a single Ti adatom at a close-packed step of Ag(100) was studied in transition-state theory on r²SCAN+rVV10 (remark: this method missed its lab check on barriers; the adatom is metastable, as it's lower once it enters or rearranges the surface), where its Γ_hop per path on the terrace at 25 °C equals 4500 s⁻¹, its Γ_hop per path on the terrace at 100 °C equals 290000 s⁻¹, its Γ_hop per path on the terrace at 250 °C equals 3.3e+07 s⁻¹ and its Γ_hop per path on the terrace at 400 °C equals 4.5e+08 s⁻¹.
Within ωB97X-D3(BJ), the saddle point for the gas-phase RhF₆ + CH₃OH → Rh(CH₃O)F₅ + HF protonolysis reaction (on the doublet potential energy surface) (remark: spin-contaminated) is found to have a d(Rh–F) of the breaking bond of 2.19 Å, a Mayer bond order for the Rh-F bond being cleaved of 0.27, a d(H–O) of the breaking bond of 2.33 Å, a Mayer bond order for the H-O bond being cleaved of 0.00, a bond-forming Rh···O distance of 2.50 Å and a Mayer bond order (MBO) of the Rh–O bond being formed of 0.29.
Within DFT-PBEsol, Ti substituting for Si at the Σ9 (221)[1-10] symmetric tilt grain boundary in fluorite CoSi2 (one solute atom per 1.27 nm²) (remark: not checked against measurements) is found to have a change in Griffith work of interfacial separation per solute atom (Rice-Wang, negative if embrittling), solute at the energetically preferred site on either fracture surface of 1.12 eV.
Within transition-state theory with Eckart tunneling on r²SCAN-D4//ωB97X-D3(BJ), the abstraction Nb(CH₃)₃Cl₂(g) + Cl(g) → Nb(CH₂)(CH₃)₂Cl₂(g) + HCl(g) (remark: not checked against measurements) is found to have a log10 k_HPL at 100 °C (k in cm³/molecule/s) of -9.4, a log10 k_HPL at 200 °C (k in cm³/molecule/s) of -9.3, a log10 k_HPL at 300 °C (k in cm³/molecule/s) of -9.3 and a log10 k_HPL at 400 °C (k in cm³/molecule/s) of -9.3.